Task: estimate the transition-state theory on rev-vdW-DF2//r²SCAN+rVV10 result for the reaction O-[C3H9Si]* + HfCpCl3 → O-Hf(C5H5)Cl2* + [C3H9Si]Cl (HfCpCl3 = trichloro(cyclopentadienyl)hafnium) at a full inhibitor layer of (dimethylamino)trimethylsilane (bound by SiMe3(NMe2) + H* → SiC3H9* + C2H7N; 2.8 per nm²), less one molecule per cell, on amorphous SiO2 with 4.1 OH/nm² (1.45 nm² slab cell, gas phase at 10 Pa) (remark: not checked against measurements; one patch of a glass that a learned potential made; the slab has a lower form; with estimated vibrations).
Answer: log10 of the net rate per site in s⁻¹, ignoring competing reactions (150 °C) -18.6, log10 of the net rate per site in s⁻¹, ignoring competing reactions (250 °C) -15.4 and log10 of the net rate per site in s⁻¹, ignoring competing reactions (350 °C) -13.2

Q: What does r2SCAN give for a Ga atom (bonded to 4 O; 3.93 Å from the defect) at an O vacancy holding two H (charge +2; as one H on metal and a hydroxyl; the missing O was bonded to 2 Ga and 1 Zn; nearest metals Ga at 1.7 Å, Zn at 1.9 Å, Ga at 2.5 Å, Ga at 3.1 Å and In at 3.5 Å) in amorphous In-Ga-Zn oxide (In:Ga:Zn = 1:3:2) (remark: such values missed their lab check; a learned potential made the glass)?
A: The quadrupole coupling C_Q of ⁷¹Ga is 16.5 MHz and the field-gradient asymmetry η is 0.53.

Q: What does r2SCAN give for Hf on Li's site in ferroelectric LiNbO3 (R3c)?
A: The Bader charge of the Hf atom (defect charge +3) is 2.71 e.

Task: estimate the r2SCAN result for dissolved Ag in molybdenum mononitride (Pnma) (rich conditions defined by equilibrium with the elemental solids or by vacancy formation energies falling to zero, other intermetallic or compound phases disregarded) (remark: this method missed its lab check; the perfect host can distort, which makes this less sure; this route is in doubt).
Answer: equilibrium activation energy of diffusion by Mo vacancies, from its most stable site (Mo-rich) 3.31 eV and equilibrium activation energy of diffusion by Mo vacancies, from its most stable site (N-rich) 2.29 eV

Task: estimate the RPBE//r²SCAN+rVV10 result for the reaction 1/2 F2(g) → F(surface) on (110) face of Mo carrying half a monolayer of O adatoms in threefold hollows with 2×1 periodicity, following adsorptive uptake of 21.5 F per nm² (surface unit cell of 1.12 nm²) (remark: r2SCAN+rVV10 missed its lab check; a rebuilt layer, which a real surface needn't reach).
Answer: mean reaction energy (from zero up to this coverage) -3.01 eV and mean reaction energy (from 14.3 per nm² up to this coverage) -3.12 eV

Task: estimate the ωB97M-V//r²SCAN+rVV10 result for the ligand transfer F* + SiHCl(CH3)2 → Cl* + SiHF(CH3)2, which hands Cl to a top Al atom (originally bonded to 3 O and 3 F) on fluorinated α-Al2O3(0001), with 15.3 F per nm² (1.37 nm² cell) (remark: r2SCAN+rVV10 missed its lab check on barriers; a surface atom is also pulled from its site).
Answer: activation barrier (from the adsorbed state) 2.71 eV, transition-state energy (relative to the separated reactants) 2.40 eV, reverse barrier (from the adsorbed products) 0.97 eV and overall barrier (largest rise from any state to a later one, desorption included) 2.71 eV

Q: What does ωB97M-V//ωB97X-D3(BJ) give for the gas-phase dissociative electron attachment e⁻ + SnH3(SiMe3) → SnH3 + SiMe3⁻ (remark: not checked against measurements)?
A: The thermochemical threshold energy at 0 K is 2.06 eV.

Task: estimate the r²SCAN+rVV10 result for the removal of one surface atom as SiF2(g) on silicon (100)-(2×1) whose dimers each hold one OH and one hydrogen, all OH on the same side of the row, after 1.7 OH per nm² are replaced by fluorine (surface unit cell of 1.18 nm²) (remark: not checked against measurements; an upper bound).
Answer: removal energy (at the easiest site found, with any ligands taken from the surface) 5.15 eV

Q: What does ωB97X-D3(BJ) give for gaseous HfEt(NMe2)3 (name: tris(dimethylamido)(ethyl)hafnium)?
A: The Hirshfeld charge on the Hf atom is 0.68 e, the Hirshfeld charge on the ethyl ligand is -0.24 e and the Hirshfeld charge on each dimethylamido ligand is -0.15 e.

Task: estimate the r²SCAN+rVV10 result for Ir_3/TiO2(110) (rutile, clean surface) (lowest-energy 2D structure, lying flat) (remark: depends on the slab's thickness).
Answer: shortest Ir-Ir distance within the cluster 2.40 Å, shortest distance to a surface O atom 2.04 Å, net Bader charge on the cluster 0.55 e, net Hirshfeld spin moment on the cluster 1.1 μB and adhesion energy against the free cluster frozen in this shape (positive if bound) 5.61 eV

Q: What does r²SCAN+rVV10//rev-vdW-DF2 give for gaseous Zr2(thd)2(OiPr)6 in the saturated vapor over solid Zr2(thd)2(OiPr)6 (molecular crystal, space group P-1, 1 formula unit per primitive cell, an ordered model of a disordered crystal) (remark: the same calculation in rev-vdW-DF2 missed its lab check on differences between like compounds; melting and decomposition are ignored; a very soft mode may overstate the entropy and pressure)?
A: The mole fraction (at the temperature where the vapor pressure is 1 Torr) is 0.24.

Task: estimate the HSE06 on r²SCAN geometries result for an extra Li atom in amorphous Al2SiO5 (mean over cells' lowest sites) (remark: not checked against measurements; a learned potential made the glass; charge or spin leaves the guest in some cells; an electronic state is unsure).
Answer: transition level above valence band (+1/0) 5.37 eV

Task: estimate the r²SCAN+rVV10 result for TiCl4 adsorbed on a full inhibitor layer of acetic acid (bound by AcOH → C2H3O2* + ½ H2; 7.6 per nm²), less one molecule per cell, on bare Ru(0001) surface (1.57 nm² surface unit cell) (remark: not checked against measurements).
Answer: molecular adsorption energy (negative if bound) -0.68 eV

Task: estimate the ωB97M-V/SMD//B3LYP-D4 with no outer waters result for the uncharged aqueous species [Cd(C3H2O4)(H2O)6] (distorted capped trigonal prismatic, singlet, ligand bound by 1 carboxyl O; ligand, in any protonation state: malonate).
Answer: Wiberg bond order from Cd to the ligand's carboxyl O 0.13, lowest Wiberg bond order from Cd to water 0.06 and highest Wiberg bond order from Cd to water 0.11

Q: What does ωB97X-D3(BJ) give for gaseous SnF4(PMe3)⁻ (doublet, anion of: tetrafluoro(trimethylphosphine)tin)?
A: The Hirshfeld charge on the Sn atom is 0.39 e, the least positive Hirshfeld charge on one F atom is -0.39 e, the most positive Hirshfeld charge on one F atom is -0.34 e, the Hirshfeld charge on the trimethylphosphine ligand is 0.11 e, the Hirshfeld spin population on the Sn atom is 0.58 and the lowest Hirshfeld spin population on one F atom is 0.01.

Q: What does r²SCAN with HSE06 band edges give for the Ru(Zr) defect in polar orthorhombic zirconium dioxide?
A: The lowest stable charge is -4 e.

Q: What does r²SCAN + T-matrix and Boltzmann transport give for the Gd(C) defect in 3C-silicon carbide (Gd relaxes away from the ideal site, net defect charge +3, phonon scattering by carriers not included) (remark: this method missed its lab check on dopants that give free carriers; the defect's scattering is probably a little low; may not be converged in the phonon mesh)?
A: The threshold defect concentration (lowering the lattice thermal conductivity at 300 K by 10%) is 1.4e+18 cm⁻³ and the threshold defect concentration (lowering the lattice thermal conductivity at 300 K by 50%) is 2.2e+19 cm⁻³.

Q: What does r2SCAN give for an O atom (bonded to 3 In; 3.06 Å from the defect) at an O vacancy holding one H (charge +1; as H on metal; the missing O was bonded to 2 In, 1 Ga and 1 Zn; nearest metals In at 2.1 Å, Zn at 2.2 Å, In at 2.2 Å, Ga at 2.4 Å and In at 3.6 Å) in amorphous indium gallium zinc oxide with an atomic ratio of In:Ga:Zn = 10:1:1 (remark: not checked against measurements; a learned potential made the glass; without the cell's charged background, about 0.2 eV higher per unit of positive charge; with the core hole its sign may differ)?
A: The initial-state O 1s binding-energy shift (relative to its element's mean in the defect-free film) is -0.20 eV and the initial-state O 1s binding-energy shift (relative to the same atom without the defect) is 0.11 eV.

Task: estimate the r2SCAN result for low-density amorphous InGaZnO4 (mass density 5.53 g/cm³) containing an H_i defect (Zn–H–In bridge in charge state -1, Zn–H 1.75 Å, H–In 1.95 Å, min. H···O separation 2.62 Å) (remark: a learned potential made the glass; this method's wavenumbers just missed their lab check).
Answer: highest harmonic wavenumber of H 1443 cm-1 and Bader charge of H -0.47 e

Task: estimate the HSE06 on r²SCAN+rVV10 geometries result for polar orthorhombic (Pca21) HfO2 (stress-free, lowest unconstrained path found for polarization reversal in 32 formula units) (remark: not checked against measurements).
Answer: switching barrier 71.3 meV per formula unit

Q: What does r2SCAN give for O on N's site next to interstitial H in BN (F-43m) (charge 0)?
A: The Bader charge of B (one atom 0.6 Å from the defect's centre) is 2.11 e, the Bader charge of N (mean over 3 atoms 1.6 Å from the defect's centre) is -2.20 e, the Bader charge of B (mean over 6 atoms 2.6 Å from the defect's centre) is 2.21 e, the Bader charge of N (mean over 3 atoms 3.1 Å from the defect's centre) is -2.19 e and the Bader charge of N (one atom 3.9 Å from the defect's centre) is -2.20 e.

Task: estimate the PBE0-D3(BJ)//ωB97X-D3(BJ) result for dissociative electron attachment to gas-phase TeO(OH) forming OH⁻ and TeO (remark: not checked against measurements).
Answer: thermochemical threshold energy at 0 K 1.10 eV

Task: estimate the r²SCAN-D4//ωB97X-D3(BJ) result for the gas-phase dissociative ionization e⁻ + CoCp(C2H4) → Co(C2H4)⁺ + Cp + 2 e⁻ (remark: not checked against measurements).
Answer: thermochemical threshold energy at 0 K 10.38 eV

Q: What does ωB97M-V//r²SCAN+rVV10 give for the etch reaction ZnO(s) + 2 Hacac(g) → Zn(acac)2(g) + H2O(g) of bulk ZnO (P63mc) (remark: only r2SCAN+rVV10 has a lab check's verdict)?
A: The overall reaction energy per atom removed is 0.22 eV.